Simulation summary

1. adsorbate-free Pd (111) facet, surface Pd atom (bonded to H and 9 Pd; level with the adsorbate-free surface's top heavy atom; one of 4 alike) beside reacted H2 (split into 2 × H (on Pd)), coverage 0.95 per nm²: r2SCAN ΔSCF on r2SCAN+rVV10 geometries (remark: other products may be lower) core-level Pd 3d5/2 binding energy (from the Fermi level, calibrated to one measured line) 335.06 eV, core-level Pd 3d5/2 binding-energy shift (relative to the substrate's own line) -0.03 eV, initial-state part of the Pd 3d5/2 shift (relative to the substrate's own line) -0.31 eV, final-state (screening) part of the Pd 3d5/2 shift (relative to the substrate's own line) 0.28 eV